Simulation summary

According to r2SCAN meta-GGA, lanthanum lutetium oxide (LaLuO3) (P2/c) (superlattice period 2 + 2) (remark: doubtful) has a hole mass (harmonic mean over directions) of 2.196 m_e.
According to optB86b-vdW+U, HfZnO3 (R3c) (remark: doubtful) has a hole mass (harmonic mean over directions) of 1.775 m_e.
At the DFT (PBEsol) level, wurtzite magnesium monosulfide shows a hole mass (harmonic mean over directions) of 0.679 m_e.
According to DFT (PBEsol), Zn4S2SeTe (P-4m2) (remark: doubtful) has a hole mass (harmonic mean over directions) of 0.268 m_e.
At the HSE06 hybrid DFT level, Lu2TaNbO8 (C2) (1 + 1 superlattice) shows a hole mass (harmonic mean over directions) of 1.693 m_e.
According to DFT (PBEsol), Cd5ZnSeSTe4 (P3m1) (superlattice period 1 + 1) (remark: doubtful: the gap is so narrow that the bands may be inverted) has a hole mass (harmonic mean over directions) of 0.156 m_e.
According to r2SCAN meta-GGA, MgSiSb2 (I-42d) has a hole mass (harmonic mean over directions) of 0.196 m_e.
At the DFT (PBEsol) level, AgCuP2N4 (P222_1) (superlattice period 2 + 2) (remark: doubtful) shows a hole mass (harmonic mean over directions) of 3.002 m_e.
At the DFT (PBEsol) level, Al2AgS3Br (Cm) (remark: doubtful) shows a hole mass (harmonic mean over directions) of 1.294 m_e.
According to r2SCAN meta-GGA, PtCsFrH2 (I4mm) (superlattice period 1 + 1) (remark: doubtful) has a hole mass (harmonic mean over directions) of 2.671 m_e.
According to DFT (PBEsol), Sn2GaAlBa2H2 (P3m1) (superlattice period 1 + 1) (remark: doubtful: two programs disagree under PBEsol) has a hole mass (harmonic mean over directions) of 0.339 m_e.
At the mTASK level, Zn2NaCsAsP (P4mm) (superlattice period 1 + 1) shows a hole mass (harmonic mean over directions) of 0.494 m_e.
According to DFT (PBEsol), matlockite-type BaFI (P4/nmm) (remark: doubtful) has a hole mass (harmonic mean over directions) of 0.855 m_e.
According to AM05, LiNaNb2Se6 (Amm2) has a hole mass (harmonic mean over directions) of 0.763 m_e.
At the r2SCAN meta-GGA level, Ag2CsIBrCl (Pmmn) (superlattice period 2 + 2) shows a hole mass (harmonic mean over directions) of 1.069 m_e.
According to DFT-LDA, Au2Cs2TeSe (Amm2) (superlattice period 1 + 1) has a hole mass (harmonic mean over directions) of 0.705 m_e.